DFT results

- laffittite (AgHgAsS3), -3% biaxial strain in the (001) plane: r²SCAN longest distance from S to its first shell of neighbours 2.984 Å, strain normal to the (001) plane 3.826 %
- ScAl3N4 in Pm-3m, +2% uniaxial strain along [110]: GGA-PBE calculated band gap 1.98 eV
- GeSSe, two-dimensional (2D) nanosheet, on the lattice of SnSSe: GGA-PBE (remark: doubtful) ionization potential 6.74 eV
- Cu2WS2Se2, two-dimensional (2D) nanosheet, +0.8% biaxial strain in its plane: LDA calculated band gap 1.34 eV
- PbTiS3 in Pm-3m: r²SCAN+rVV10 density of states within about 0.2 eV of the Fermi level 0.219 states/eV per atom
- AuCuHgI4 in P222, on the lattice of AgCuHgI4: GGA-PBEsol hole mass (harmonic mean over directions) 0.365 m_e
- Pb2MnHgO4 in P4/mmm, at 2.5 GPa: GGA-PBE volume 16.7 Å³ per atom
- LT-TiPtGe, -1% biaxial strain in the (111) plane: GGA-PBE volume 17.8 Å³ per atom
- Li2NbSbO6 in R-3: GGA-PBE volume 10.8 Å³ per atom
- PbSn in R-3m, +3% biaxial strain in the (10-10) plane: GGA-PBE (remark: without LO-TO splitting) highest zone-center phonon frequency 62 cm⁻¹
- LaTaCl8 in P2: PBE+D3(BJ) volume 29.2 Å³ per atom
- CaV2O6 in C2/m: GGA-PBE calculated smallest direct gap 2.783 eV